{"compound": "PhSH adsorbed on hydroxylated monoclinic HfO2(-111), with 2.3 terminal OH and 2.3 bridging OH per nm²", "system": "molecular adsorption, coverage 0.76 nm⁻²", "method": "r²SCAN+rVV10", "remark": "not checked against measurements", "E_slab+ads − E_slab − E_ads,free [eV]": -1.34}
{"compound": "hexafluorobutadiene adsorbed on bare anatase TiO2(101)", "system": "coverage 0.86 per nm², intact", "method": "rev-vdW-DF2//r²SCAN+rVV10", "remark": "not checked against measurements; at best metastable, as a reacted form is lower in r2SCAN+rVV10", "E_slab+ads − E_slab − E_ads,free [eV]": -0.60}
{"compound": "TaCl5 adsorbed on the (0001) face of β-Si3N4 carrying 6.0 × 10¹⁴ cm⁻² NH2 and 6.0 × 10¹⁴ cm⁻² NH", "system": "molecular adsorption, coverage 0.67 nm⁻²", "method": "rev-vdW-DF2//r²SCAN+rVV10", "remark": "not checked against measurements; a bond of the surface opens", "E_slab+ads − E_slab − E_ads,free [eV]": -1.46}
{"compound": "SiH3(NMe2) adsorbed on α-cristobalite SiO2(101) with 4.9 Si-CH3 per nm²", "system": "molecular adsorption, coverage 0.61 nm⁻²", "method": "ωB97M-V//r²SCAN+rVV10", "remark": "not checked against measurements", "E_slab+ads − E_slab − E_ads,free [eV]": -0.38}
{"compound": "thiophene adsorbed on bare Ge(100), with buckled dimers (p(2×2))", "system": "molecular adsorption, coverage 0.78 nm⁻²", "method": "ωB97M-V//r²SCAN+rVV10", "remark": "the same calculation in r2SCAN+rVV10 missed its lab check", "E_slab+ads − E_slab − E_ads,free [eV]": -1.32}
{"compound": "HF adsorbed on W(110)", "method": "r²SCAN+rVV10//rev-vdW-DF2", "remark": "the same calculation in rev-vdW-DF2 missed its lab check", "chemisorption or physisorption energy (negative if bound) [eV]": -0.41}
{"compound": "adsorbed SiCl3I on Si-terminated tetragonal MoSi2(112)", "method": "rev-vdW-DF2", "remark": "this method missed its lab check", "chemisorption or physisorption energy (negative if bound) [eV]": -0.52, "formation energy relative to HCl(g), SiH4(g), HI(g) and H2(g) [eV]": -3.52}
{"compound": "acetone adsorbed on bare Ir(111)", "system": "molecular adsorption, coverage 0.98 nm⁻²", "method": "r²SCAN+rVV10", "remark": "this method missed its lab check", "E_slab+ads − E_slab − E_ads,free [eV]": -0.92}